{"formula": "wurtzite Al0.67Sc0.33N doped with Mg on 6.25% of cation sites and charge-compensated by vacancies on 2.08% of the N sites", "case": "zero stress, one Al29Sc16Mg3N47 special quasirandom structure (SQS)", "xc": "r²SCAN+rVV10", "ECN of Al": 3.9, "average bond distance of Al to its bonded neighbors [angstrom]": 1.905, "ECN of Sc": 3.9, "average bond distance of Sc to its bonded neighbors [angstrom]": 2.075, "ECN of Mg": 3.6, "average bond distance of Mg to its bonded neighbors [angstrom]": 2.038}
{"formula": "gas-phase dissociative electron attachment e⁻ + AlMe2(GeH3) → AlMe2 + GeH3⁻", "xc": "r²SCAN-D4//ωB97X-D3(BJ)", "remark": "not checked against measurements", "Eth (thermochemical, 0 K) [eV]": 1.25}
{"formula": "exchange reaction SiCl4(g) + SiH2I2(g) → SiCl3I(g) + SiH2ClI(g)", "xc": "PBE0-D3(BJ)//ωB97X-D3(BJ)", "remark": "not checked against measurements", "enthalpic barrier at 298 K from infinitely separated reactants along the singlet reaction path [kJ/mol]": 165.0}
{"formula": "gaseous AlO(OH)", "case": "name: hydroxooxoaluminium", "xc": "PBE0-D3(BJ)//ωB97X-D3(BJ)", "remark": "not checked against measurements", "vertical ionisation energy (VIE) [eV]": 9.84, "AIE [eV]": 9.56, "EA (vertical) [eV]": 0.85, "AEA [eV]": 1.34, "anion vertical detachment energy [eV]": 2.19}
{"formula": "aqueous cleavage of the Zn-O bond of Zn(OH)(H2O)2-OIn(OH)2(H2O) (a cluster model of an oxide of In, Ga, Zn or Sn, such as IGZO or ITO) by HF with H3O⁺", "case": "3 additional explicit water molecules, 1 M preassociated etchant, incoming ligand binds to the metal first", "xc": "ωB97M-V/C-PCM//B3LYP-D4", "remark": "this method missed its lab check; the change with temperature is unreliable; the metal has fewer neighbors than in many solids, so may react far more easily than its film; the metal may hold too few waters; ωB97M-V's barriers on metals are below measured ones; forms with a further bridge, which can be much lower, were left out", "log10 of the Eyring rate constant per bond (s⁻¹) at 80 °C and 1 M preassociated etchant": 5.4}
{"formula": "S adsorbed on clean Al(111), coverage 7.3 nm⁻²", "case": "removal of one surface atom as Al(g), 0.83 nm² surface cell", "xc": "r²SCAN+rVV10", "remark": "not checked against measurements; a rebuilt layer, which a real surface needn't reach; an upper bound", "lowest removal energy found among the sites, with any ligands supplied by the surface [eV]": 4.02}
{"formula": "germanium", "case": "substitutional Ni atom (Ni(Ge)), μ_tot(q = -1) = 1 μB, μ_tot(q = -2) = 2 μB", "xc": "HISS", "remark": "the spin is unsure; such values missed their lab check", "vertical luminescence energy for conduction-band electron capture, initial defect charge -1 [eV]": 0.57, "vertical photoionisation energy for electron release from charge state -2 [eV]": 0.74, "vertical luminescence energy for valence-band hole capture, initial defect charge -2 [eV]": 0.32, "vertical photoionisation energy for hole release from charge state -1 [eV]": 0.49}
{"formula": "Si-terminated CoSi2(111) with one Co atom 0.7 Å below the surface replaced by Rh", "xc": "RPBE on rescaled rev-vdW-DF2 geometries", "remark": "the same calculation in rev-vdW-DF2 missed its lab check on pure metals; the thin clean slab is slightly more stable with its upper planes slid", "substitution energy of Rh for Co relative to solid Rh and ferromagnetic bulk Co [eV]": -0.38, "impurity segregation energy, E(this site) − E(same site type 3.8 Å deep) [eV]": -0.33}
{"formula": "an O vacancy near the interface of amorphous Al2O3 on amorphous SiO2", "case": "0.1 Å into the amorphous SiO2 from interface 2, at a site bonded to 1 Al + 1 Si", "xc": "TASK", "remark": "one site in one model; a nearby site is lower; a lower state of another sort isn't counted; includes a wider rearrangement of the stack; not converged with the cell's size; the same calculation in HSE06 missed its lab check", "thermodynamic transition level ε(+2/0) relative to the valence band maximum of amorphous Al2O3 [eV]": 1.00}
{"formula": "antipolar o-HfO2 (Pbca) containing 12.5% Y and 6.25% Ge on a cation basis plus compensating V_O on 3.12% of the O sublattice", "case": "zero stress, one Hf26Y4Ge2O62 special quasirandom structure (SQS)", "xc": "PBEsol", "remark": "not checked against measurements", "calculated Eg (counting any defect levels) [eV]": 3.6}
{"formula": "2H-molybdenum disulfide", "case": "N incorporated on the S sublattice adjacent to O incorporated on the S sublattice (N(S)–O(S)), 2H polytype, at the measured lattice, charge -1, atom: N with 3 Mo at 2.02 Å and 1 O at 2.39 Å, part of the defect", "xc": "r2SCAN", "ground-state q_Bader(N) [e]": -1.10}
{"formula": "hydroxyl-covered monoclinic HfO2(-111) with OH densities of 2.3 nm⁻² (terminal) and 2.3 nm⁻² (bridging)", "case": "F atom (bonded to Mo, and to Hf of the surface; one of 3 alike) of intact adsorbed MoF6, surface coverage 0.76 nm⁻²", "xc": "r²SCAN ΔSCF on r²SCAN+rVV10 geometries", "remark": "not checked against measurements; partly dissociated, with a bond stretched by over 18%", "F 1s core-level shift with respect to Mo-bound F in gaseous MoF6 [eV]": -3.15, "ΔBE_initial(F 1s) vs. F bonded to Mo in MoF6(g) [eV]": -2.02, "electronic relaxation part of the fluorine 1s XPS shift, referenced to F attached to Mo in MoF6 vapour [eV]": -1.13}
{"formula": "a-SiO2 with 4.1 Si-CH3 groups/nm²", "case": "etch step (*O)3Si(CH3) + HF(g) + H2O(g) → (*O)3SiF + CH4(g) + H2O(g) (HF replacing CH3, with H2O as the proton's relay), Si center with bond distances of 1.61, 1.64 and 1.66 Å to O and 1.84 Å to C before reaction, 1.84 Å bond cleaved, 1.45 nm² simulation cell", "xc": "r²SCAN+rVV10", "remark": "one patch of a glass that a learned potential made; one site of one small amorphous model", "lower-bound value of the transition structure's imaginary frequency [cm⁻¹]": 625}
{"formula": "CuI(110)", "case": "reaction Cu* + I* + CO(g) → Cu vacancy + CuI(CO)(g) at a top Cu atom (originally bonded to 3 I), 1.52 nm² cell", "xc": "r²SCAN+rVV10", "remark": "not checked against measurements; includes a rearrangement of the surface; the vacancy's form may be peculiar to r2SCAN+rVV10", "overall reaction energy per atom removed [eV]": 1.62}
{"formula": "lutetium-doped wurtzite AlN (16.7% of cation sites)", "case": "(0001) film, εxx = εyy = -2%, single SQS cell (Al40Lu8N48), single ferroelectric domain", "xc": "r2SCAN", "remark": "the same calculation in r2SCAN+rVV10 missed its lab check", "effective piezoelectric coefficient d33,f of a clamped film along the film normal [pm/V]": 3.89}
{"formula": "fcc Cu(111) / ~10 Å melt-quenched TaN / fcc Cu(111) junction", "case": "lowest-energy of 3 small samples, listed bottom to top, close-packed rows parallel, both leads aligned", "xc": "r2SCAN", "remark": "this method missed its lab check; a learned potential made the glass", "unrelaxed work of separation at the weakest rigid cut [J/m²]": 2.69, "relaxed work of separation at the weakest rigid cut [J/m²]": 2.09, "rigid W_sep at the lower Cu/TaN interface [J/m²]": 3.73, "rigid work of adhesion of the TaN/top Cu interface [J/m²]": 2.69}
{"formula": "neutral Cr atom interacting with a neutral Pb atom in vacuum", "case": "screened-to-unscreened ratio of the internuclear potential, for the lowest state found", "xc": "scalar-relativistic r²SCAN", "remark": "not checked against measurements", "V(r)/[Z₁Z₂e²/(4πε₀r)] at a separation of 0.7 Å": 0.0194, "V(r)/[Z₁Z₂e²/(4πε₀r)] at a separation of 0.8 Å": 0.0132, "V(r)/[Z₁Z₂e²/(4πε₀r)] at a separation of 0.9 Å": 0.00930}
{"formula": "single Ti adatom on Ru(0001), with a quarter layer of O in hcp hollows (2×2)", "case": "including reactive configurations with the surface", "xc": "PBEsol", "remark": "the same calculation in r2SCAN+rVV10 missed its lab check; it reacts with the surface, and a lower structure may well be missing", "energy required to remove the adatom from the surface to vacuum as a free atom [eV]": 7.06}
{"formula": "t-Hf0.5Zr0.5O2:Gd (P42/nmc) with 6.25% Gd on the cation sublattice and 1.56% charge-compensating V_O on the O sublattice", "case": "epitaxial constraint: polar phase (111), biaxial strain +2%, orientation of lowest energy for this phase, 1 SQS, Hf15Zr15Gd2O63", "xc": "LDA", "remark": "not checked against measurements; the tetragonal cell is distorted, and is tetragonal only on average", "shortest pseudocubic lattice parameter [angstrom]": 5.077, "intermediate pseudocubic lattice constant [angstrom]": 5.093, "largest of the three pseudocubic cell lengths [angstrom]": 5.161}
{"formula": "*Mo(OH)Cl4 + *H → *MoCl4 + *H2O on Mo(110)", "xc": "harmonic transition-state theory on r²SCAN+rVV10//rev-vdW-DF2", "remark": "the same calculation in rev-vdW-DF2 missed its lab check on barriers; only an estimate, as no saddle converged", "log10 k_fwd (s⁻¹ per site, unit coverages) at 200 °C": 5.2, "log10 k_fwd (s⁻¹ per site, unit coverages) at 300 °C": 6.9, "log10 k_fwd (s⁻¹ per site, unit coverages) at 400 °C": 8.0, "base-10 logarithm of the per-site reverse rate constant in s⁻¹ at 300 °C and unit coverages": 10.2}
{"formula": "gas-phase dissociative electron attachment e⁻ + GeH2(NMe2)2 → GeH2(NMe2) + NMe2⁻", "xc": "PBE0-D3(BJ)//ωB97X-D3(BJ)", "remark": "not checked against measurements", "Eth (thermochemical, 0 K) [eV]": 2.42}
{"formula": "CF4 adsorbed on W(110)", "xc": "r²SCAN+rVV10//rev-vdW-DF2", "remark": "the same calculation in rev-vdW-DF2 missed its lab check on binding energies", "adsorption Gibbs free energy ΔG_ads(T, p) at T = 200 °C and p = 10 Pa, harmonic approximation [eV]": 0.83, "adsorption Gibbs free energy ΔG_ads(T, p) at T = 300 °C and p = 10 Pa, harmonic approximation [eV]": 1.04, "adsorption Gibbs free energy ΔG_ads(T, p) at T = 400 °C and p = 10 Pa, harmonic approximation [eV]": 1.23}
{"formula": "an O vacancy with added S near the interface of amorphous Al2O3 on amorphous InGa3Zn2O8", "case": "0.7 Å into the amorphous Al2O3 from interface 1", "xc": "HISS", "remark": "one site in one model; a lower structure may be missing; includes a wider rearrangement of the stack; an unsure charge correction; its depth differs with its charge; not checked against measurements", "passivation reaction energy (negative if exothermic) exchanging atoms with orthorhombic S8 (Fermi level at mid-gap of amorphous InGa3Zn2O8) [eV]": -0.36, "passivation reaction energy (negative if exothermic) from H2S, releasing H2, Fermi level at mid-gap of amorphous InGa3Zn2O8 [eV]": 0.14}
{"formula": "freestanding rutile-type GeO2 (P42/mnm) nanosheet with (101) faces and a thickness of 6 cation layers", "case": "2 by 1 cell, each surface having taken up 2 H2O for every 46 Å²", "xc": "PBEsol on r²SCAN+rVV10 geometries", "remark": "not checked against measurements", "energy above the bulk rutile polymorph (P42/mnm) plus free H2O at 0 K [meV per cation]": 99.9}
{"formula": "t-HfO2:Ba (P42/nmc) with 3.12% Ba on the cation sublattice and 1.56% charge-compensating V_O on the O sublattice", "case": "epitaxial constraint: polar phase (111), biaxial strain -3%, orientation of lowest energy for this phase, 1 SQS, Hf31BaO63", "xc": "HSE06 on r²SCAN+rVV10 geometries", "remark": "not checked against measurements; the tetragonal cell is distorted, and is tetragonal only on average", "shift of the highest occupied level from its position in the polar Pca2_1 film, using anion alignment [eV]": 0.08, "ΔE_CBM vs polar Pca21 film (anion alignment) [eV]": 0.42}
{"formula": "amorphous InGaZnO4 (cooled at 3 K/ps)", "case": "O atom (bonded to 3 In and 1 Ga; 3.25 Å from the defect) at an O vacancy holding one H (charge +1; as H on metal; the missing O was bonded to 2 In and 1 Ga; nearest metals Ga at 1.9 Å, In at 2.0 Å, In at 2.4 Å, Ga at 3.3 Å and Zn at 3.4 Å)", "xc": "r2SCAN", "remark": "such values missed their lab check; a learned potential made the glass", "¹⁷O QCC (C_Q) [MHz]": 4.71, "ηQ": 0.12}
{"formula": "inward hopping of Si atoms at the NiAl(110) surface with Al/Ni termination", "case": "1.4 Si atoms/nm², from its most stable site on the surface to that 2.15 to 4.3 Å deep", "xc": "rev-vdW-DF2", "remark": "not checked against measurements", "ZPE-uncorrected overall barrier [eV]": 3.96, "zero-point energy correction to the barrier [eV]": 0.01, "preexponential factor A at 300 °C [s⁻¹]": 1.7e+12}
{"formula": "thermal ALD of Mo3Si on Si-terminated Mo3Si(110) using MoF6 and then Si2H6", "case": "doses: 10 Pa for 2 s then 100 Pa for 10 s, with 5 s purges", "xc": "a mean-field microkinetic model on r²SCAN+rVV10//rev-vdW-DF2 (worse than guessing on published processes)", "remark": "this model missed its lab check; some by-products' volatility is assumed; saturation is unsure, as dense layers rebuild the surface; self-limited growth, off the film's composition; the amount may depend on the film's assumed reach", "net per-cycle Mo growth at 200 °C [atoms/nm²]": 15, "net per-cycle Si growth at 200 °C [atoms/nm²]": 30, "net per-cycle Mo growth at 300 °C [atoms/nm²]": 13, "net per-cycle Si growth at 300 °C [atoms/nm²]": 26, "net per-cycle Mo growth at 400 °C [atoms/nm²]": 16, "net per-cycle Si growth at 400 °C [atoms/nm²]": 33}
{"formula": "amorphous Al2O3 with 7.2 OH per nm²", "case": "bis(cyclopentadienyl)dihydridomolybdenum adsorbed on a full inhibitor layer of (dimethylamino)trimethylsilane (bound by SiMe3(NMe2) + H* → SiC3H9* + C2H7N; 2.7 per nm²), 1.11 nm² cell", "xc": "r²SCAN+rVV10", "remark": "one patch of a glass that a learned potential made; the slab has a lower form", "d(C_mol···H_inh), shortest [angstrom]": 2.63, "height of the precursor's Mo relative to the undisturbed layer's topmost non-H atom [angstrom]": 1.4, "q_Bader of the adsorbed molecule [e]": 0.01}
{"formula": "amorphous indium zinc oxide with an atomic In:Zn ratio of 1:5", "case": "O atom (bonded to 1 In and 3 Zn; 3.66 Å from the defect) at an O vacancy (charge +2; the missing O was bonded to 3 In and 2 Zn; nearest metals In at 2.5 Å, In at 2.5 Å, Zn at 2.5 Å, In at 2.6 Å and Zn at 2.7 Å)", "xc": "LAK on r²SCAN geometries", "remark": "such values missed their lab check; a learned potential made the glass", "¹⁷O QCC (C_Q) [MHz]": 2.18}
{"formula": "α-PbO2-structured TiO2 with 1 Be replacing Ti and 1 vacant O site for every 16 formula units", "case": "most favorable arrangement found, no external stress", "xc": "PBEsol", "remark": "the same calculation in r2SCAN+rVV10 missed its lab check; the rutile cell is partly reconstructed; the rutile cell can't hold a distortion that may lower it; the α-PbO2-type cell is partly reconstructed; these methods wrongly put other TiO2 phases below rutile; the α-PbO2-type cell's phonons weren't tested", "energy relative to rutile [meV per formula unit]": 15.0}
{"formula": "the gas-phase dissociation B(iPr)Cl2 → B(iPr)Cl + Cl", "xc": "PBE0-D3(BJ)//ωB97X-D3(BJ)", "remark": "not checked against measurements", "dissociation energy at 0 K [eV]": 5.14}